Simulation summary

DFT (LDA) predicts that Mg-Mo co-doped wurtzite GaN with 6.25% Mg and 2.08% Mo on the cation sites (stress-free, one quasi-random Ga44Mg3MoN48 cell) (remark: not checked against measurements) has a static permittivity perpendicular to c (at fixed strain) of 10.37 and a static permittivity along c (at fixed strain) of 11.81.